First-principles data

## ordered Hf0.25Zr0.5Ti0.25N in R3m, point defect Ta_Zr (site 1 of 2), 25% Ta doping
PBE results
lattice constant a: 3.171 Å
lattice constant c: 30.98 Å
mean distance from the doped site to its 6 nearest neighbours: 2.203 Å
change in volume per atom: -1.581 %

## PtS3SeTa in Pm
PBE+D3(BJ) results
volume: 19.4 Å³ per atom

## boron phosphide (BP) in P-6m2, point defect O_i^×, supercell size: 36 atoms, chemical potential limit: P-rich
SevenNet-l3i5 (machine-learned potential) results
remark: doubtful: it includes the strain energy of another functional's geometry
defect formation energy: -1.91 eV

## ordered W0.5Mo0.5SSe in Cm, 2D form, 1-layer
PET-OMat-S+D3(BJ) (machine-learned potential) results
cleavage energy: 0.53 J/m²

## AsIrNi in P4/nmm, point defect Ir_Ni^×, 24-atom simulation cell, with respect to the elemental phases
MACE-MPA-0 (machine-learned potential) results
defect formation energy: 0.91 eV

## ordered Sn2Si0.5Ge0.5N4 in Pm, point defect Al_Sn (site 3 of 4), 25% Al doping
PBE results
lattice constant a: 8.318 Å
lattice constant b: 3.243 Å
lattice constant c: 8.486 Å
mean distance from the doped site to its 4 nearest neighbours: 1.903 Å
change in volume per atom: -5.111 %

## Ag2O21Ta8 in C2/m, point defect Vac_Ta^× (site 1 of 4), periodic cell with 31 atoms
r2SCAN results
remark: doubtful: the cell, or its vacuum, may be too small for this result
mean outward shift of the defect site's first shell of neighbours: 0.310 Å
largest shift of a host atom: 0.534 Å

## PdTeSe in P3m1, neutral Te vacancy, 27-atom cell
PBE results
density of states within about 0.4 eV of the Fermi level: 0.488 states/eV per atom

## ordered Sc0.75In0.25N in Pmmm
PBEsol results
energy of formation: -1.50 eV per atom

## MoS6Sn2 in R-3, 2D form, 1-layer
LDA results
energy of formation: -0.50 eV per atom

## gamma-CuTi(101) slab, 16.6 Å slab
PBE results
mean distance to the nearest neighbour: 2.589 Å
distance between the film's outermost nuclei: 15.62 Å
shortest distance between two atoms: 2.490 Å

## BeSTeZn(11-20) slab in R3m, 7.8 Å slab
r2SCAN results
ionization potential: 5.58 eV

## TiPdSi2 in Pmc21
optB88-vdW results
remark: doubtful: it includes the strain energy of another functional's geometry
energy of formation: -0.36 eV per atom

## ordered Cd0.6Hg0.4Se0.2Te0.8 in I-4m2
Stillinger-Weber (force field) results
shear modulus (Hill average): 19.01 GPa
Young's modulus (Hill average): 49.93 GPa
elastic constant C11: 71.76 GPa
elastic constant C12: 26.65 GPa
elastic constant C13: 34.75 GPa
elastic constant C33: 64.44 GPa

## MoSi2-type FeAl2 in I4/mmm, (110) surface, 4.2 Å film
PBEsol results
remark: doubtful
mean distance to the nearest neighbour: 2.445 Å
distance between the film's outermost nuclei: 2.421 Å
shortest distance between two atoms: 2.445 Å

## Al3GaIn2N6 in Cm
PBE results
mean electron mass: 0.18 electron masses

## CdZnSe2 in R3m, (11-20) surface, 4.1 Å film
PBEsol+D3(BJ) results
ionization potential: 5.76 eV

## ordered Si0.5Ge0.5 in Amm2, point defect Ga_Si (next to 4 Ge), in-plane biaxial strain of -1.2%, (100) orientation (pseudocubic {110}), 1-in-16 substitution
rSCAN results
remark: doubtful: it includes the strain energy of another functional's geometry
substitution energy: 0.32 eV

## Ag2BiInLi4 in R3m, point defect Li_Ag^× (next to 1 Bi, 3 In and 10 Li), 32-atom simulation cell, with respect to the elemental phases
revPBE+D3(BJ) results
remark: doubtful: it includes the strain energy of another functional's geometry
defect formation energy: -0.04 eV

## NiSi4Ti3 in Pm
PBEsol results
lattice constant a: 4.939 Å
lattice constant b: 3.870 Å
lattice constant c: 5.906 Å

## Ge2Si4W3(010) slab in C2/m, 6.9 Å slab
r2SCAN results
remark: doubtful: it includes the strain energy of another functional's geometry
surface energy: 2.19 J/m²

## rutile MgF2 in P42/mnm, (001) surface, 4.5 Å film
HSE06@PBE results
ionization potential: 9.36 eV

## ordered Si2.5Ge0.5N4 in Cc, point defect O_N (site 8 of 8), substitution level 1/16
r2SCAN results
lattice constant a: 7.825 Å
lattice constant b: 13.62 Å
lattice constant c: 5.698 Å
mean distance from the doped site to its 3 nearest neighbours: 1.816 Å
change in volume per atom: 1.062 %

## α-quartz GeO2 in P3221, (0001) surface, 5.7 Å film
PBE+D3(BJ) results
remark: doubtful: it includes the strain energy of another functional's geometry
surface energy: 1.76 J/m²